W substituting for Al at the Σ9 (221)[1-10] symmetric tilt grain boundary in CsCl-type NiAl, one solute atom per 0.74 nm² / RPBE (remark: not checked against measurements) / segregation energy at the most stable site, relative to a substitutional site in bulk NiAl (negative = favorable segregation) -0.64 eV